Computed values

Ti occupying Al sites at the (211) twin boundary of θ-CuAl2, substitutional at the most open Al site, one solute per 0.74 nm²
functional: r2SCAN meta-GGA
remark: not checked against measurements
solute segregation energy, referenced to a substitutional site in bulk CuAl2 (negative values favour segregation): 0.00 eV